Simulation summary

OH on an otherwise clean Rh(111) surface, adsorbed as the whole molecule, 1.01 per square nanometre / RPBE / shortest bond from adsorbate O to surface Rh 2.17 Å